With DD-RSH-CAM with spin-orbit coupling, we obtain for BaLaGaO<sub>4</sub> (barium lanthanum gallium oxide) (space group P2<sub>1</sub>2<sub>1</sub>2<sub>1</sub>, #19) a calculated difference between the lowest direct and fundamental band gaps (E<sub>dir</sub> − E<sub>g</sub>) in DD-RSH-CAM of 0.01 eV.
Calculations on BaZn2As2 (space group Pnma) with HSE06+D3 yield a calculated E<sub>g</sub>^dir of 0.71 eV, a D<sub>calc</sub> of 6.29 g/cc and a decomposition energy (negative if stable) of -131 meV per atom.